compound  symmetry  theory  mean plasma frequency [eV]
TiTaC2  I41/amd  r2SCAN, from the Fermi surface  6.00